Formula & Case & Method & Remark & Result \\
\hline
freestanding (010)-oriented Hf$_{0.5}$Zr$_{0.5}$O$_2$ thin film 6 cation layers thick, cut from the ferroelectric orthorhombic Pca2_1 phase & spontaneous polarization along c, Hf/Zr/Hf/Zr plane sequence, top and bottom surfaces each with 2 H$_2$O added per 27 Å² & PBEsol on r2SCAN+rVV10 geometries & the same calculation in r2SCAN+rVV10 missed its lab check & specific surface energy (mean of both faces, relative to the crystal and free H2O at 0 K) -0.14 J/m²; total-energy change on adsorption per H$_2$O added to the pristine slab (negative if stabilizing) -1.616 eV \\
freestanding (001)-oriented monoclinic ZrO$_2$ (P21/c) thin film with a thickness of 6 cation layers & both in-plane lattice parameters strained by -3%, bare faces & one-shot HSE06 on r2SCAN+rVV10 orbitals and geometries & not checked against measurements & specific surface energy (mean of both faces, relative to the equally strained crystal) 1.33 J/m²; energy relative to the unstrained bulk monoclinic (P21/c) phase 421.5 meV per cation; energy of the corresponding bulk at the same strain with respect to unstrained monoclinic (P21/c) bulk 70.8 meV per cation \\
a free-standing (110) film of 6 cation layers cut from tetragonal (P42/nmc) HfO2 & indexed on a 3.6 × 3.6 × 5.2 Å cell, with 2 × (O replaced by 2 F) on each face per 26 Å² cell & r2SCAN+rVV10 & not checked against measurements; it may have no barrier to the lower form; only metastable & specific surface energy (mean of both faces, relative to the crystal and free HF and H2O at 0 K) -1.42 J/m²; excess energy over the bulk monoclinic (P21/c) polymorph and free HF and H$_2$O molecules at 0 K -255.8 meV per cation; E − E$_{min}$ (E$_{min}$: lowest energy found for this film) 77 meV per cation; absolute vacuum-level difference between the two surfaces 0.00 eV \\